Computed values

Au$_{2}$Y$_{3}$Ge (P4/mmm) by HSE03 -> calculated band gap 0.00 eV
Zn$_{2}$Mg$_{2}$Se$_{3}$Te (Cm) by r²SCAN -> volume 22.5 Å³ per atom
HgIrCu$_{2}$ (P4/mmm) by r2SCAN+SOC -> volume 14.2 Å³ per atom
Zn$_{4}$CdSe$_{2}$Te$_{3}$ (R3m), +1% strain applied along the [1-100] axis by r²SCAN (remark: without LO-TO splitting) -> highest zone-center phonon 223 cm⁻¹
ZnCdMgSe$_{3}$ (P3m1) by HSE (remark: without LO-TO splitting) -> highest zone-center phonon 302 cm⁻¹
Ag$_{2}$CaBaTe$_{2}$F$_{2}$ (P4mm), pressure: 1 GPa by r²SCAN (remark: without LO-TO splitting) -> highest zone-center phonon 266 cm⁻¹
CuKCl$_{2}$ (I-42d) by rev-vdW-DF2 (remark: doubtful: it relaxed to a cell whose proportions differ from the given one's by over 8%) -> calculated band gap 1.33 eV
ScY2AlN4 (R-3m) by DFT-LDA -> volume 11.8 Å³ per atom
Nb3Cr (P4/mmm) by optPBE-vdW -> density of states within about 0.2 eV of the Fermi level 1.181 states/eV per atom, mean Fermi velocity 4.416 10⁵ m/s
SrAuO2 (C2/m) by rVV10 -> volume 16.3 Å³ per atom
MnPt8 (I4/mmm) by r²SCAN -> volume 15.1 Å³ per atom
GeSi$_{2}$N$_{4}$ (Fd-3m), pressure: 2.5 GPa by DD-r2SCANH -> calculated band gap 5.27 eV
Y4N2BrCl5 (Cm) by HSE -> hole mass (harmonic mean over directions) 2.442 m_e, energy of mixing from Y2NCl3 and Y2NBr3 in the C2/m structure -1.169 meV/atom
TiHf$_{5}$S$_{6}$ (P-62m), (0001) biaxial strain, ε = +2% by r2SCAN-L -> volume 17.2 Å³ per atom
MoNb$_{3}$ (C2/m) by SOGGA -> density of states within about 0.4 eV of the Fermi level 0.994 states/eV per atom
TaHf$_{2}$Se$_{4}$Te$_{2}$ (P3m1), -0.5% strain applied along the [1-100] axis by r2SCAN+D3(BJ) (remark: without LO-TO splitting) -> highest zone-center phonon 234 cm⁻¹
ordered Mg$_{0.4}$Zn$_{0.6}$O (Cm) by evGW@r2SCAN -> calculated band gap 4.40 eV; vs measured: Mg0.4Zn0.6O (alloy, wurtzite, P63mc): optical gap = 4.35 eV (film, 298 K, approximate, excitonic absorption edge, barrier layers, optical transmittance)
Ti2GeAsTe2 (P-4m2) by GAM -> calculated band gap 0.00 eV
In$_{3}$AgSb$_{2}$Te$_{2}$ (P-4m2), (001) biaxial strain, ε = +1% by PET-OMAD-S+D3(BJ) (machine-learned potential) -> lowest optical phonon at the zone centre (negative if imaginary) 31.11 cm⁻¹
Co$_{4}$ZrSc (F-43m) by WC -> calculated band gap 0.00 eV
V$_{2}$NbB$_{6}$ (P6/mmm) by GGA-PBEsol -> bulk modulus 298 GPa
AlB2N3 (Cm), -2% uniaxial strain along [100] by HSE06+BSE -> refractive index at 589 nm with excitons 2.335
Zn$_{3}$PbSe$_{2}$Te$_{2}$ (R3m) by r²SCAN -> hole mass (harmonic mean over directions) 0.395 m_e
BiNbO$_{5}$ (P4/n) by r²SCAN -> calculated smallest direct gap 1.117 eV
Si$_{5}$C (I-4m2), pressure: 2.5 GPa by GGA-PBEsol -> calculated band gap 0.00 eV
PbGe (Pmm2) by GGA-PBEsol -> volume 31.6 Å³ per atom
SnCaKRbO$_{4}$ (P2/m) by r²SCAN -> density 4.700 g/cm³, mean distance to the nearest neighbour 2.304 Å, lattice constant a 5.872 Å, lattice constant b 3.345 Å, lattice constant c 6.516 Å, β of the conventional cell 106.5 °
Ag$_{3}$AuLa$_{2}$ (Pmm2) by OFR2 -> volume 23.7 Å³ per atom
ordered Cu$_{3}$Al$_{0.5}$Ga$_{0.5}$ (P-6m2) by SCAN+rVV10 -> density of states within about 0.2 eV of the Fermi level 0.292 states/eV per atom
InSc$_{2}$N$_{3}$ (Immm), (010) biaxial strain, ε = -0.8% by r²SCAN -> lattice constant a 3.212 Å, lattice constant b 4.596 Å, lattice constant c 9.566 Å, density 5.803 g/cm³, mean distance to the nearest neighbour 2.234 Å, shortest distance from N to its first shell of neighbours 2.210 Å
Ga$_{5}$InBP$_{7}$ (R3m) by GFN1-xTB (tight binding) -> lowest optical phonon at the zone centre (negative if imaginary) 36.42 cm⁻¹
LaRhF6 (R-3) by SevenNet-0 (machine-learned potential) (remark: without LO-TO splitting) -> highest zone-center phonon 514 cm⁻¹